Calculations on Te on Si's site next to interstitial C in diamond cubic Si (Fd-3m) (in its lowest form at each charge) with HSE06 hybrid DFT yield a relaxation volume for q = +2, E$_{F}$ at the VBM of 18.9 Å³, a V$_{rel}$ (q = +2, E$_{F}$ = CBM) of 13.2 Å³, a biaxial strain coefficient of the defect formation energy ((001) plane, tensile positive), lowest value over all orientations, charge state +2, Fermi energy at the valence-band edge of -260 meV/%, an upper bound over defect orientations of the formation energy change per unit tensile biaxial strain in the (001) plane, charge +2, Fermi level at VBM of -22 meV/%, a minimum ∂E$_{form}$/∂ε over orientations, uniaxial tension along [110] with lateral relaxation, charge state +2, Fermi level at E$_{v}$ of -155 meV/% and a max ∂E$_{form}$/∂ε for [110] uniaxial stress, tension positive, maximum taken over orientations, charge state q = +2, ε$_{F}$ = VBM of 26 meV/%.
With HSE06 hybrid DFT, we obtain for a Hf dopant on an Y site paired with an Al dopant on an Y site in cubic yttrium oxide (#206) (in its lowest form at each charge) (remark: not checked against measurements) a relaxation volume of the defect with charge 0 of -13.3 Å³.
With HSE06 hybrid DFT, we obtain for an Y dopant on an Al site paired with a Hf dopant on an Al site in α-alumina (in its lowest form at each charge) (remark: not checked against measurements) a relaxation volume of the defect with charge 0 of 25.1 Å³.
With HSE06 hybrid DFT, we obtain for a C dopant on a N site paired with a C dopant on a N site in sinoite (disilicon dinitride oxide) (in its lowest form at each charge) (remark: not checked against measurements) a relaxation volume for q = -1, E$_{F}$ at the VBM of 11.9 Å³ and a V$_{rel}$ (q = -1, E$_{F}$ = CBM) of 2.6 Å³.
Calculations on a He interstitial in titanium (#194) (most stable site, He next to 3 Ti) with r2SCAN meta-GGA (remark: rough, from a coarse k-mesh) yield a V$_{rel}$ of 7.7 Å³.
With DD-r²SCAN, we obtain for Ca on Ga's site next to P on N's site in wurtzite GaN (P63mc) (in its lowest form at each charge) (remark: the pair may not be bound; not checked against measurements) a relaxation volume for q = -1, E$_{F}$ at the VBM of 24.2 Å³, a V$_{rel}$ (q = -1, E$_{F}$ = CBM) of 18.2 Å³, a strain derivative of the defect formation energy, dE_f/dε, for biaxial tension in the (001) plane, q = -1, E$_{F}$ at the VBM of -559 meV/% and a formation energy strain slope, uniaxial tension ∥ [100], q = -1, E$_{F}$ − E$_{VBM}$ = 0 of -188 meV/%.
With r2SCAN meta-GGA, we obtain for a Zn dopant on an In site paired with a Hf dopant on an In site in bixbyite indium oxide (#206) (in its lowest form at each charge) (remark: not checked against measurements) a relaxation volume of the defect with charge 0 of -5.8 Å³, a (dE_f/dε_∥)_min over orientations, (001) biaxial strain, tension positive, q = 0 of 56 meV/%, a largest (most positive or least negative) strain derivative of the formation energy among defect orientations, (001) biaxial tension, q = 0 of 73 meV/%, a dE_f/dε for uniaxial stress ∥ [110] (ε > 0 in tension, q = 0, min. over orientations) of 16 meV/% and a rate of change of the formation energy with uniaxial-stress tensile strain along [110], q = 0, highest value over orientations of 34 meV/%.
With DD-r²SCAN, we obtain for P on C's site next to Sc on Si's site in 4H-SiC (P63mc) (in its lowest form at each charge) (remark: not checked against measurements) a relaxation volume for q = +1, E$_{F}$ at the VBM of 19.7 Å³, a V$_{rel}$ (q = +1, E$_{F}$ = CBM) of 20.2 Å³, a strain derivative of the defect formation energy, dE_f/dε, for biaxial tension in the (001) plane, q = +1, E$_{F}$ at the VBM of -683 meV/%, a minimum ∂E$_{form}$/∂ε over orientations, uniaxial tension along [100] with lateral relaxation, charge state +1, Fermi level at E$_{v}$ of -274 meV/% and a max ∂E$_{form}$/∂ε for [100] uniaxial stress, tension positive, maximum taken over orientations, charge state q = +1, ε$_{F}$ = VBM of -269 meV/%.
With HSE06 hybrid DFT, we obtain for Au on Ga's site in zinc-blende GaAs (F-43m) (in its lowest form at each charge) a relaxation volume for q = -2, E$_{F}$ at the VBM of 6.1 Å³, a V$_{rel}$ (q = -2, E$_{F}$ = CBM) of -31.4 Å³, a strain derivative of the defect formation energy, dE_f/dε, for biaxial tension in the (001) plane, q = -2, E$_{F}$ at the VBM of -32 meV/% and a formation energy strain slope, uniaxial tension ∥ [110], q = -2, E$_{F}$ − E$_{VBM}$ = 0 of -16 meV/%.
Calculations on I on Te's site in zinc-blende CdTe (F-43m) (in its lowest form at each charge) with r2SCAN meta-GGA (remark: not checked against measurements) yield a relaxation volume for q = +1, E$_{F}$ at the VBM of 14.3 Å³, a V$_{rel}$ (q = +1, E$_{F}$ = CBM) of 27.1 Å³, a strain derivative of the defect formation energy, dE_f/dε, for biaxial tension in the (001) plane, q = +1, E$_{F}$ at the VBM of -24 meV/% and a formation energy strain slope, uniaxial tension ∥ [110], q = +1, E$_{F}$ − E$_{VBM}$ = 0 of -12 meV/%.
Calculations on a Cu dopant on a B site in cubic boron arsenide (in its lowest form at each charge) with HSE06 hybrid DFT (remark: not checked against measurements) yield a relaxation volume for q = -2, E$_{F}$ at the VBM of 11.6 Å³, a V$_{rel}$ (q = -2, E$_{F}$ = CBM) of 13.7 Å³, a strain derivative of the defect formation energy, dE_f/dε, for biaxial tension in the (001) plane, q = -2, E$_{F}$ at the VBM of -160 meV/% and a formation energy strain slope, uniaxial tension ∥ [110], q = -2, E$_{F}$ − E$_{VBM}$ = 0 of -79 meV/%.
With DD-r²SCAN, we obtain for a S dopant on an O site paired with a C dopant on an O site in quartz (silica) (#154) (in its lowest form at each charge) (remark: not checked against measurements) a relaxation volume for q = +1, E$_{F}$ at the VBM of 5.1 Å³ and a V$_{rel}$ (q = +1, E$_{F}$ = CBM) of 25.7 Å³.
Calculations on S on Zr's site in rock-salt ZrN (Fm-3m) with RPBE (remark: not checked against measurements) yield a V$_{rel}$ of 6.7 Å³, a (dE_f/dε_∥)_min over orientations, (001) biaxial strain, tension positive of -161 meV/%, a largest (most positive or least negative) strain derivative of the formation energy among defect orientations, (001) biaxial tension of -140 meV/%, a lowest slope of formation energy vs. tensile strain among defect orientations, uniaxial stress along [100] of -75 meV/% and a maximum ∂E$_{form}$/∂ε over orientations, uniaxial tension along [100] with lateral relaxation of -58 meV/%.
Calculations on a Li dopant on a Be site paired with a B dopant on a Be site in α-beryllium oxide (in its lowest form at each charge) with r2SCAN meta-GGA (remark: not checked against measurements) yield a relaxation volume of the defect with charge 0 of 1.7 Å³, a dE_f/dε for biaxial strain in the (001) plane, tension positive, q = 0 of -55 meV/%, a dE_f/dε for uniaxial stress ∥ [100] (ε > 0 in tension, q = 0, min. over orientations) of -35 meV/% and a rate of change of the formation energy with uniaxial-stress tensile strain along [100], q = 0, highest value over orientations of -14 meV/%.
Calculations on a Rh dopant on a Ga site in gallium phosphide (in its lowest form at each charge) with r2SCAN meta-GGA (remark: the spin is unsure; not checked against measurements) yield a relaxation volume of the defect with charge 0 of -5.4 Å³, a (dE_f/dε_∥)_min over orientations, (001) biaxial strain, tension positive, q = 0 of -46 meV/%, a largest (most positive or least negative) strain derivative of the formation energy among defect orientations, (001) biaxial tension, q = 0 of 74 meV/%, a dE_f/dε for uniaxial stress ∥ [110] (ε > 0 in tension, q = 0, min. over orientations) of -95 meV/% and a rate of change of the formation energy with uniaxial-stress tensile strain along [110], q = 0, highest value over orientations of 50 meV/%.
With DD-r²SCAN, we obtain for Zr on C's site in C (Fd-3m) (in its lowest form at each charge) a relaxation volume for q = +1, E$_{F}$ at the VBM of 15.9 Å³, a V$_{rel}$ (q = +1, E$_{F}$ = CBM) of 16.7 Å³, a biaxial strain coefficient of the defect formation energy ((001) plane, tensile positive), lowest value over all orientations, charge state +1, Fermi energy at the valence-band edge of -851 meV/%, an upper bound over defect orientations of the formation energy change per unit tensile biaxial strain in the (001) plane, charge +1, Fermi level at VBM of -819 meV/%, a minimum ∂E$_{form}$/∂ε over orientations, uniaxial tension along [110] with lateral relaxation, charge state +1, Fermi level at E$_{v}$ of -588 meV/% and a max ∂E$_{form}$/∂ε for [110] uniaxial stress, tension positive, maximum taken over orientations, charge state q = +1, ε$_{F}$ = VBM of -254 meV/%.
Calculations on Sc on Zr's site next to Ta on Zr's site in monoclinic ZrO2 (P21/c) (in its lowest form at each charge) with DD-r²SCAN (remark: not checked against measurements) yield a relaxation volume for q = -1, E$_{F}$ at the VBM of -1.4 Å³ and a V$_{rel}$ (q = -1, E$_{F}$ = CBM) of -1.7 Å³.
Calculations on B trapped at a vacancy of V in vanadium aluminum carbide (#194) (B next to 3 C) with r2SCAN meta-GGA (remark: rough, from a coarse k-mesh) yield a V$_{rel}$ of -1.0 Å³.
Calculations on Be on Al's site next to a vacancy of N in wurtzite AlN (P63mc) (in its lowest form at each charge) with DD-r²SCAN (remark: not checked against measurements) yield a relaxation volume for q = +1, E$_{F}$ at the VBM of -1.1 Å³, a V$_{rel}$ (q = +1, E$_{F}$ = CBM) of 6.0 Å³, a strain derivative of the defect formation energy, dE_f/dε, for biaxial tension in the (001) plane, q = +1, E$_{F}$ at the VBM of 91 meV/%, a minimum ∂E$_{form}$/∂ε over orientations, uniaxial tension along [100] with lateral relaxation, charge state +1, Fermi level at E$_{v}$ of 14 meV/% and a max ∂E$_{form}$/∂ε for [100] uniaxial stress, tension positive, maximum taken over orientations, charge state q = +1, ε$_{F}$ = VBM of 70 meV/%.
Calculations on an Y dopant on a Hf site paired with a N dopant on an O site in ferroelectric orthorhombic hafnium oxide (in its lowest form at each charge) with DD-r²SCAN (remark: not checked against measurements) yield a relaxation volume for q = +2, E$_{F}$ at the VBM of 11.6 Å³, a V$_{rel}$ (q = +2, E$_{F}$ = CBM) of 15.3 Å³, a strain derivative of the defect formation energy, dE_f/dε, for biaxial tension in the (001) plane, q = +2, E$_{F}$ at the VBM of -262 meV/% and a formation energy strain slope, uniaxial tension ∥ [100], q = +2, E$_{F}$ − E$_{VBM}$ = 0 of -48 meV/%.
Calculations on a Ta interstitial in fluorite calcium fluoride (in the lowest form on its migration path) with HSE06 hybrid DFT (remark: not checked against measurements) yield a relaxation volume for q = +2, E$_{F}$ at the VBM of 20.8 Å³ and a V$_{rel}$ (q = +2, E$_{F}$ = CBM) of 45.2 Å³.
With DD-r²SCAN, we obtain for a W dopant on a Si site in zincblende SiGe (#216) (an ordered alloy, in its lowest form at each charge) (remark: not checked against measurements) a relaxation volume of the defect with charge 0 of 7.4 Å³, a dE_f/dε for biaxial strain in the (001) plane, tension positive, q = 0 of -52 meV/% and a strain derivative of the defect formation energy under uniaxial tension along [110], charge state 0 of -25 meV/%.
Calculations on C on Si's site next to Hf on Si's site in beta-Si3N4 (P63/m) (in its lowest form at each charge) with DD-r²SCAN (remark: not checked against measurements) yield a relaxation volume for q = +1, E$_{F}$ at the VBM of 6.8 Å³ and a V$_{rel}$ (q = +1, E$_{F}$ = CBM) of 9.1 Å³.
Calculations on a Mg dopant on an Al site paired with a F dopant on an O site in rhombohedral lanthanum aluminate (in its lowest form at each charge) with DD-r²SCAN (remark: rough, as the host's stress is far from linear; not checked against measurements) yield a relaxation volume of the defect with charge 0 of 6.5 Å³, a dE_f/dε for biaxial strain in the (001) plane, tension positive, q = 0 of -144 meV/%, a dE_f/dε for uniaxial stress ∥ [100] (ε > 0 in tension, q = 0, min. over orientations) of -40 meV/% and a rate of change of the formation energy with uniaxial-stress tensile strain along [100], q = 0, highest value over orientations of -29 meV/%.
Calculations on C diffusing interstitially in Ta$_{5}$N$_{6}$ (#193) (at rest C takes a site of N and pushes that atom out, at the highest saddle for diffusion within the (001) plane, C next to 2 N and 3 Ta) with r2SCAN meta-GGA (remark: the real crystal is probably full of vacancies, unlike this ideal one; rough, from a coarse k-mesh) yield a V$_{rel}$ of 11.7 Å³.
With HSE06 hybrid DFT, we obtain for a Zr dopant on a Ga site paired with a C dopant on an O site in β-gallium oxide (in its lowest form at each charge) (remark: not checked against measurements) a relaxation volume for q = -1, E$_{F}$ at the VBM of 17.7 Å³, a V$_{rel}$ (q = -1, E$_{F}$ = CBM) of 10.3 Å³, a strain derivative of the defect formation energy, dE_f/dε, for biaxial tension in the (001) plane, q = -1, E$_{F}$ at the VBM of -299 meV/% and a formation energy strain slope, uniaxial tension ∥ [100], q = -1, E$_{F}$ − E$_{VBM}$ = 0 of -75 meV/%.
With r2SCAN meta-GGA, we obtain for S trapped at a vacancy of W in tungsten disilicide (#139) (S next to 5 Si) (remark: rough, from a coarse k-mesh) a V$_{rel}$ of 7.1 Å³.
Calculations on a B vacancy paired with a Zr dopant on a B site in cubic boron nitride (in the lowest form on its migration path) with GGA-PBEsol (remark: not checked against measurements) yield a relaxation volume for q = -2, E$_{F}$ at the VBM of 16.0 Å³ and a V$_{rel}$ (q = -2, E$_{F}$ = CBM) of 15.1 Å³.
With DD-r²SCAN, we obtain for a Cd dopant on a Sn site in rutile tin dioxide (#136) (in its lowest form at each charge) (remark: not checked against measurements) a relaxation volume for q = -2, E$_{F}$ at the VBM of 10.7 Å³, a V$_{rel}$ (q = -2, E$_{F}$ = CBM) of -6.5 Å³, a strain derivative of the defect formation energy, dE_f/dε, for biaxial tension in the (001) plane, q = -2, E$_{F}$ at the VBM of -181 meV/% and a formation energy strain slope, uniaxial tension ∥ [100], q = -2, E$_{F}$ − E$_{VBM}$ = 0 of -36 meV/%.
With r2SCAN meta-GGA, we obtain for a Ga dopant on a Ge site paired with an As dopant on a Ge site in tetragonal germanium dioxide (in its lowest form at each charge) (remark: not checked against measurements) a relaxation volume of the defect with charge 0 of 1.5 Å³, a dE_f/dε for biaxial strain in the (001) plane, tension positive, q = 0 of -28 meV/% and a strain derivative of the defect formation energy under uniaxial tension along [100], charge state 0 of -7 meV/%.
Calculations on a Li interstitial paired with a substitutional In atom in germanium (in its lowest form at each charge) with DD-r²SCAN yield a relaxation volume of the defect with charge 0 of 17.8 Å³, a dE_f/dε for biaxial strain in the (001) plane, tension positive, q = 0 of -107 meV/%, a dE_f/dε for uniaxial stress ∥ [110] (ε > 0 in tension, q = 0, min. over orientations) of -59 meV/% and a rate of change of the formation energy with uniaxial-stress tensile strain along [110], q = 0, highest value over orientations of -46 meV/%.
Calculations on B diffusing interstitially in vanadium carbide (#225) (at the highest saddle for diffusion in three dimensions, B next to 2 C) with r2SCAN meta-GGA (remark: run without spin, though r2SCAN would give the crystal moments; rough, from a coarse k-mesh) yield a V$_{rel}$ of 10.7 Å³.